Simulation summary

Crystal & Space group & experimental value & Functional & Formation energy per atom [eV per atom] \\
\hline
4Hc-tantalum diselenide & P6₃mc, hexagonal & - & r²SCAN+rVV10 & -0.94 \\
Fe(OH)Cl & P2₁/c, monoclinic & - & r²SCAN+U+rVV10 & -1.31 \\
MnPt₂Te₆ & C2/m, monoclinic & - & r²SCAN+rVV10 & -0.39 \\
C40 tantalum disilicide & - & formation enthalpy -27.9 kcal/mol (298 K) & DFT (r2SCAN) & -0.46 \\